{"compound": "α-gallium nitride", "system": "P substitutional on N next to a Mn substitutional on Ga (P_{N}–Mn_{Ga}), charge 0, spin 2, about C3v symmetry, nucleus: Ga with 4 N at 1.94 to 2.01 Å, 4.65 Å from the atom with the most spin", "method": "PBEsol on HSE06 geometries", "⁶⁹Ga quadrupolar coupling constant CQ [MHz]": 12.0, "∫(ρ↑ − ρ↓) dV over the atom's Voronoi cell [electrons]": 0.001}
{"compound": "ZnF2(110) with one added ZnF2 unit", "system": "ligand transfer F* + SiHCl(CH3)2 → Cl* + SiHF(CH3)2, which hands Cl to the added Zn atom (originally bonded to 5 F), surface area of 1.65 nm² per cell", "method": "HSE06-D3(BJ)//r2SCAN+rVV10", "remark": "not checked against measurements", "ΔE_ads before reaction (negative if bound) [eV]": -1.06, "ΔE_rxn (separated reactants → adsorbed products, before desorption) [eV]": -1.54, "overall reaction energy for the lowest-energy surface structure found, separated reactants to separated products [eV]": -0.83}
{"compound": "diamond cubic silicon", "space_group": "Fd-3m, No. 227", "system": "Li interstitial next to Pt on a lattice site (Li_{i}–Pt_{Si}), overall spin moment 0 μB when the defect charge is +1, 1 μB when it is 0", "method": "r²SCAN", "remark": "the spin is unsure; this method missed its lab check", "trap level Et − Ev (+/0) [eV]": 0.32, "trap depth Ec − Et (+/0) [eV]": 0.45}
{"compound": "V", "space_group": "Im-3m", "system": "Cl trapped at a vacancy, Cl next to 10 V, including the vacancy's formation, Cl taken from Cl2 gas", "method": "PBEsol on rescaled r2SCAN geometries", "remark": "not checked against measurements; run without spin, though r2SCAN would give the crystal moments", "heat of solution without zero-point correction [eV]": 0.75, "heat of solution with the ZPE correction calculated in r2SCAN [eV]": 0.77}
{"compound": "monoclinic zirconia", "system": "Sr substitutional on Zr next to a Si substitutional on Zr (Sr_{Zr}–Si_{Zr}), charge -2, C1 symmetry, local vibrational mode: the 2nd highest of 3, mainly a stretch of O-Si", "method": "RPBE at r2SCAN's lattice", "remark": "its lab check passed, but had no case like this; the structure may be metastable in r2SCAN", "harmonic vibrational wavenumber [1/cm]": 894}
{"compound": "luzonite Ga3AlAs4", "space_group": "P-43m, No. 215", "system": "Ca substitutional on Ga (Ca_{Ga}), atomically ordered alloy, each species in equilibrium with its pure elemental phase", "method": "r2SCAN with HSE06 band edges", "remark": "not checked against measurements", "formation energy (EF = Eg/2) [eV]": 0.16, "lowest-formation-energy charge state at midgap [e]": -1}
{"compound": "amorphous Ga-Zn oxide (Ga:Zn = 5:1)", "system": "O atom (bonded to 3 Ga; 3.98 Å from the defect) at interstitial H (charge -1; as a hydroxyl; nearest metals Zn at 2.5 Å, Ga at 2.5 Å, Zn at 2.6 Å, Ga at 2.8 Å and Ga at 3.0 Å)", "method": "HSE06 on r2SCAN geometries", "remark": "such values missed their lab check; a learned potential made the glass; metals trap two of the electrons", "¹⁷O quadrupolar coupling constant C_Q [MHz]": 5.58}
{"compound": "In-Ga-Zn oxide (amorphous, 2:3:1 metal atomic ratio)", "system": "O atom (bonded to 1 In, 1 Ga and 2 Zn; 2.75 Å from the defect) at interstitial H (charge -1; as a hydroxyl; nearest metals Zn at 2.3 Å, Zn at 2.4 Å, Ga at 2.5 Å, Ga at 2.6 Å and Zn at 2.7 Å)", "method": "LAK on r2SCAN geometries", "remark": "such values missed their lab check; a learned potential made the glass; metals trap two of the electrons, and in HSE06 such forms are almost never as stable as charge +1", "¹⁷O quadrupolar coupling constant C_Q [MHz]": 2.30}
{"compound": "fluorinated bixbyite-type In2O3(111) with a bridging F density of 3.4 nm⁻²", "system": "recoil ejection of F from the surface, F atom 0.32 Å below the topmost atom, with 3 F-In bonds to the surface, recoil along the outward surface normal, 1.78 nm² cell, 0 K", "method": "r2SCAN+rVV10 on r2SCAN geometries", "remark": "not checked against measurements", "energy to remove a neutral F atom to infinity without relaxation [eV]": 5.83}
{"compound": "Ge(110), with one H on each top Ge atom", "system": "etch step (*Ge)(*GeH)GeBr2 → the surface without it + GeBr2(g) (GeBr2 leaving; once the site has reacted with 1 HBr), 1.36 nm² cell", "method": "HSE06-D3(BJ)//r2SCAN+rVV10 with a ωB97M-V cluster correction", "remark": "not checked against measurements", "energy of reaction to the adsorbed products, before desorption [eV]": 0.10}
{"compound": "non-crystalline Zn2SiO4", "system": "reaction Zn-O + H2 → Zn-H + H-O of one molecule with one Zn-O bond, one Zn–O bond (3.4 Å, chosen for a low saddle-point energy), Zn under attack 3-fold coordinated by O, leaving O shared by 1 Si and 1 Zn at 107° and 120° to the bond", "method": "r2SCAN+rVV10", "remark": "this method missed its lab check on reaction energies; a learned potential made the glass; other bonds change too; the search is unsure in glasses with a metal; reducing the cations instead may be far more favourable; the attacked bond doesn't fully break; counted from a lower form of the glass", "reaction free energy (25 °C, 1 bar of each gas) [eV]": 0.29, "reaction free energy (400 °C, 1 bar of each gas) [eV]": 0.79, "reaction free energy (900 °C, 1 bar of each gas) [eV]": 1.45}
{"compound": "heavily doped InP (F-43m) with 3.12% substitution of In by Hg ([Hg] = 6.1×10²⁰ cm⁻³)", "system": "periodic dopant array, charge state q = 0, cell fixed to the undoped r2SCAN+rVV10 lattice, no SOC", "method": "r²SCAN", "remark": "not checked against measurements", "E_VBM − EF (pristine host, rigid bands, equal hole concentration) [eV]": 0.175, "Fermi-level density of states N(EF) for the same number of holes in rigid host bands [per eV per cm³]": 5.3e+21}
{"compound": "an As vacancy near the interface of Al2O3 on Ga-terminated GaAs(001)", "system": "1.7 Å into the GaAs from interface 1, the upper cation-terminated (001) face of GaAs against Al2O3, at a site bonded to 4 Ga", "method": "HSE06", "remark": "one site in one model; one charge is only metastable; the defect moves or rebonds away from this site; includes a wider rearrangement of the stack; not converged with the cell's size; this method missed its lab check", "thermodynamic transition level ε(-1/-2) relative to the valence band maximum of amorphous Al2O3 [eV]": 4.25, "conduction band minimum of amorphous Al2O3 minus the (-1/-2) charge transition level [eV]": 1.19}
{"compound": "polar orthorhombic (Pca21) HfO2 with Y on 9.38% of the cation sites and V on 9.38% of the cation sites", "system": "stress-free, one quasi-random Hf26Y3V3O64 cell", "method": "r²SCAN", "remark": "the polar phase is strongly distorted; the cell is held, and may deform if free; linear only in small fields; functionals disagree widely", "mean static dielectric constant at fixed strain": 31.7, "low-frequency dielectric constant along [100], the long axis, at constant strain": 24.7, "κ along b (static, fixed strain)": 32.7, "polar-axis (c) static dielectric constant, strain-clamped": 37.6}
{"compound": "monoclinic hafnium oxide", "system": "Nb substitutional on Hf next to a La substitutional on Hf (Nb_{Hf}–La_{Hf}), charge -1, spin 1/2, about C1 symmetry, nucleus: La with 7 O at 2.25 to 2.44 Å, part of the defect, 3.34 Å from the atom with the most spin", "method": "HSE06", "remark": "hardly checked against measurements for such a metal; the isotropic part lacks core polarization", "¹³⁹La isotropic hyperfine coupling constant [MHz]": 2.01, "anisotropic HF constant b of ¹³⁹La (defined by A∥ = a + 2b) [MHz]": 0.52}
{"compound": "rhodium aluminide", "space_group": "Pm-3m, No. 221", "system": "vacancy-assisted Na migration, substituting for Al, as a complex with a vacant Al site", "method": "PBEsol on r2SCAN geometries", "remark": "the same calculation in r2SCAN missed its lab check; an upper bound", "activation energy of diffusion at a fixed vacancy concentration [eV]": 2.27}
{"compound": "O2 on clean α-Al2O3(1-102)", "system": "molecular adsorbate, areal density 0.82 nm⁻²", "method": "r2SCAN+rVV10", "Bader charge on the adsorbate (net, positive for electron loss) [e]": -0.03, "change in vacuum level on adsorption [eV]": -0.19, "absolute Hirshfeld spin moment of the adsorbate [μ_B]": 1.94}
{"compound": "O in place of C close to the boundary between the SiO2 film and the 4H-SiC(11-20) substrate", "system": "interface 1, 2.5 Å inside the 4H-SiC", "method": "r²SCAN", "remark": "one site in one model; one charge is only metastable; the same calculation in HSE06 missed its lab check", "E(+2/+1) − EV in terms of the 4H-SiC valence band edge [eV]": -0.66}
{"compound": "a-InGaO (In:Ga = 1:2)", "system": "O atom (bonded to 2 In and 2 Ga; 3.51 Å from the defect) at interstitial H (charge -1; as a hydroxyl; nearest metals Ga at 2.5 Å, Ga at 2.6 Å, In at 2.9 Å, In at 3.1 Å and Ga at 3.3 Å)", "method": "r²SCAN", "remark": "not checked against measurements; a learned potential made the glass; it may ionize in a larger cell; metals trap two of the electrons, and in HSE06 such forms are almost never as stable as charge +1; without the cell's charged background, about 0.2 eV higher per unit of positive charge; with the core hole its sign may differ", "initial-state contribution to the O 1s binding energy shift from the average over O atoms in the defect-free film [eV]": -0.03, "change in the atom's initial-state O 1s binding energy on introducing the defect [eV]": 0.08}
{"compound": "bare, unpassivated (100) TiN", "system": "surface Ti atom (bonded to 5 N, and to Cl of the adsorbate; 0.1 Å below the adsorbate-free surface's top heavy atom; one of 3 alike) beside the adsorbed product of the step AlCl3 → AlCl2* + Cl*, adsorbate coverage of 0.86 per nm²", "method": "PBEsol ΔSCF on r2SCAN+rVV10 geometries", "remark": "its lab check passed, but had no case like this; its calibration, in a metal, may not carry over; the product may have lower forms", "Ti 2p3/2 binding energy (referenced to the Fermi level, calibrated to one measured line) [eV]": 454.89}
{"compound": "amorphous SiO2 with 4.1 Si-CH3 per nm²", "system": "band of the symmetric Si-C stretch of CH3 bonded to Si (one mode per cell), in-plane cell area of 1.5 nm²", "method": "rev-vdW-DF2", "remark": "one small patch, and a learned potential made the glass", "mean bond length ⟨r⟩ of the stretching bonds [Å]": 1.855}
{"compound": "amorphous MgSiO3", "system": "reaction Mg-O + NH3 → Mg-NH2 + H-O of one molecule with one Mg-O bond, at one 1.91 Å bond picked for a low transition state, with the attacked Mg bonded to 5 O, and the leaving O to 1 Si and 2 Mg at angles of 88° and 170° to the bond", "method": "r2SCAN+rVV10", "remark": "a learned potential made the glass", "calculated electronic gap of the cell at k = 0 before the gas molecule enters [eV]": 4.24, "calculated Γ–Γ gap of the periodic cell at the reactant-complex geometry [eV]": 4.42}
{"compound": "diffusion of the Si vacancy along the coincidence interface of Si-terminated NiSi2(111) with N-terminated TiN(111)", "system": "coincidence-site match of 7:12 surface cells, θ = 10.9°, TiN strain -2.8%, -2.8%", "method": "r²SCAN", "remark": "this method missed its lab check; an idealized interface", "segregation energy of the defect from the NiSi2 lattice interior (negative = trapped at the boundary) [eV]": 0.02}
{"compound": "fluorinated anatase TiO2(101), with 10.3 F per nm²", "system": "reaction Ti* + F* + SiI4(g) → TiI* + SiFI3(g) at a top Ti atom (originally bonded to 4 O and 2 F), 1.16 nm² cell", "method": "HSE06-D3(BJ)//r2SCAN+rVV10", "remark": "not checked against measurements", "ΔE of ligand uptake [eV]": -0.38}
{"compound": "HZO", "space_group": "Pc, No. 7", "system": "Sc substitutional on Hf next to a F substitutional on O (Sc_{Hf}–F_{O}), polar orthorhombic phase, Hf and Zr in alternate (001) planes, charge -1, spin 1/2, on the O site with 2 Hf and 1 Zr at a mean 2.11 Å, about C1 symmetry, nucleus: Zr with 7 O at 2.06 to 2.26 Å, 3.52 Å from the atom with the most spin", "method": "HSE06", "∫(ρ↑ − ρ↓) dV over the atom's Voronoi cell [electrons]": 0.020, "s-orbital spin population in the atom's PAW sphere [electrons]": 0.004, "Nd↑ − Nd↓ in the atom's PAW sphere [electrons]": 0.016}
{"compound": "4H-silicon carbide", "space_group": "P63mc, No. 186", "system": "Ti substitutional on Si next to a C antisite on the Si site (Ti_{Si}–C_{Si}), charge-state-specific ground-state geometry", "method": "HSE06", "remark": "not checked against measurements", "ΔEf (q = 0) at a hydrostatic volume change ΔV/V0 = -1.5% [meV]": -114, "ΔEf (q = 0) at a hydrostatic volume change ΔV/V0 = +1.5% [meV]": 109, "E_form(ε_biax = -2%) − E_form(ε_biax = 0), (001) plane, q = 0 [meV]": -208, "E_form(ε_biax = +2%) − E_form(ε_biax = 0), (001) plane, q = 0 [meV]": 133, "formation enthalpy change of the defect in charge state 0 with uniaxial loading along [100] to -1% strain, preferred orientation [meV]": -56, "formation enthalpy change of the defect in charge state 0 with uniaxial loading along [100] to +1% strain, preferred orientation [meV]": -2}
{"compound": "gas-phase reaction Hf(MeCp)2(CH3)2 + cyclo[NHSiH2NHSiH2] → Hf(NHSiH2NHSiH2CH3)(MeCp)2(CH3)", "system": "second reactant: a molecular model of a silazane ring of two Si; surface modeled: silicon nitride", "method": "transition-state theory with Eckart tunneling on PW6B95-D3(BJ)//ωB97X-D3(BJ)", "remark": "not checked against measurements; a structure keeps a stray imaginary mode", "log10 rate constant (cm3 molecule-1 s-1, 100 °C, high-P limit)": -22.3, "log10 rate constant (cm3 molecule-1 s-1, 200 °C, high-P limit)": -21.3, "log10 rate constant (cm3 molecule-1 s-1, 300 °C, high-P limit)": -20.6, "log10 rate constant (cm3 molecule-1 s-1, 400 °C, high-P limit)": -20.1}
{"compound": "β-Si3N4(10-10) with 4.5 NH2 and 4.5 NH per nm²", "system": "etch step (*N)Si(OH)3 + H2O(g) + H2O(g) → *NH + H2O(g) + Si(OH)4(g) (H2O breaking the last Si-N back bond, with a second H2O as the proton's relay; once the site has reacted with 2 H2O; the site also has a dative bond to *NH2), 1.32 nm² cell", "method": "r2SCAN+rVV10", "change in perpendicular dipole moment per cell from the starting surface to the end of the step (positive towards the vacuum, any evolved gas removed) [e Å]": 0.24}
{"compound": "TS for the homogeneous vapor-phase exchange of ligands that converts TaH(CH3)2Cl2 and SiH4 into TaH2(CH3)Cl2 and SiH3CH3", "system": "singlet-state reaction", "method": "ωB97X-D3(BJ)", "imaginary-mode wavenumber (magnitude) [1/cm]": 313, "r(Ta–Si) for the extra bond linking the two reactants [Å]": 2.64, "Ta-Si MBO (additional reactant–reactant bond)": 0.49, "r(Ta–H) for the extra bond linking the two reactants [Å]": 2.41, "Ta-H MBO (additional reactant–reactant bond)": 0.14, "sum of Hirshfeld charges on the atoms of the first reactant [e]": -0.06}
{"compound": "cubic rocksalt (B1) Zn0.67Mg0.33O with 16.7% calcium substitution on the cation sublattice", "system": "0 GPa, Zn24Mg16Ca8O48 quasirandom supercell, single configuration", "method": "r2SCAN+rVV10", "remark": "not checked against measurements", "a lattice parameter [Å]": 4.334}
{"compound": "clean (110) surface of Nb", "system": "reaction AlMe3 → AlMe2* + Me* (dissociative adsorption), A = 1.23 nm² per surface cell", "method": "r2SCAN+rVV10", "ZPE shift of the forward reaction barrier, from the adsorbed state [eV]": -0.02, "ΔE_ZPE of the TS with respect to the separated reactants [eV]": -0.16, "zero-point vibrational contribution to ΔE_ads in the pre-reaction state [eV]": -0.13, "zero-point energy correction to the reaction energy from the separated reactants to the product [eV]": -0.09}
{"compound": "gaseous AlMe(OAc)", "system": "name: (acetato)(methyl)aluminium", "method": "binary-encounter-Bethe (BEB) theory on G0W0 levels//ωB97X-D3(BJ)", "remark": "not checked against measurements", "⟨σ_ion v⟩ for Maxwellian electrons at kT_e = 2 eV [m³/s]": 6.4e-16, "⟨σ_ion v⟩ for Maxwellian electrons at kT_e = 3 eV [m³/s]": 3.7e-15, "⟨σ_ion v⟩ for Maxwellian electrons at kT_e = 5 eV [m³/s]": 2e-14, "⟨σ_ion v⟩ for Maxwellian electrons at kT_e = 10 eV [m³/s]": 9.8e-14}